Calculated properties

## Na3As (P63/mmc, #194)
DD-r2SCANH with spin-orbit coupling results
computed band gap: 1.15 eV

## K2HgO2 (I4/mmm, #139)
DD-r2SCANH with spin-orbit coupling results
computed band gap: 4.91 eV

## Li3Al3O2(CN2)4 (P-3m1, #164)
HSE06 results
computed band gap: 4.78 eV

## YHSe (P-6m2)
HSE06 results
computed band gap: 2.28 eV

## ZrCrB8 (Pmmm)
r2SCAN results
computed band gap: 0.00 eV

## La3Mg2NbO9 (P-3m1)
r2SCAN results
computed band gap: 3.48 eV

## Cu3PtTe2I3 (P-3m1, #164)
HSE06 results
computed band gap: 0.51 eV

## LiFe3O5 (P21)
r2SCAN results
computed band gap: 1.26 eV

## La2CrO2Br4 (P-1, #2)
r2SCAN+U results
computed band gap: 1.85 eV

## Gd2PdSe4 (I-42d, #122)
r2SCAN results
computed band gap: 0.15 eV

## KBa2CrTe5 (Cmcm, #63)
r2SCAN+rVV10 results
computed band gap: 0.00 eV

## BaSc2OF6 (Cmmm, #65)
HSE06 results
computed band gap: 6.69 eV

## tetragonal TlReO4
HSE06 results
computed band gap: 4.06 eV

## RbNdSe2 (R-3m, #166)
HSE06 results
remark: 4f levels left out
computed band gap: 2.63 eV

## Ti8Ni9Ge2 (P-6m2, #187)
r2SCAN results
computed band gap: 0.00 eV

## Ag2SnBr2F4 (I4/mmm, #139)
HSE06 results
computed band gap: 0.11 eV

## LuAgO2 (P63/mmc, #194)
HSE06 results
computed band gap: 3.55 eV

## plumboselite (Pb3O2(SeO3)) (Cmc21, #36)
HSE06 results
computed band gap: 3.27 eV

## NaLa3CdO6 (R-3c)
r2SCANh results
computed band gap: 4.08 eV

## CaCdS2 (P4/mmm, #123)
r2SCAN results
computed band gap: 0.67 eV

## ZrTcAl (Cmcm)
r2SCAN results
computed band gap: 0.00 eV

## CsAuBrCl2 (I4/mmm)
HSEsol results
computed band gap: 1.69 eV

## RbPbY4Te4 (R-3m)
r2SCAN results
computed band gap: 0.00 eV

## ordered KMg0.5Hg0.5Cl3 (Fm-3m, #225)
HSE06 results
computed band gap: 3.18 eV